First-principles data

| Formula | Symmetry | Method | Volume [Å³ per atom] |
|---|---|---|---|
| WGe2SiO8 | P3 | rev-vdW-DF2 | 20.1 |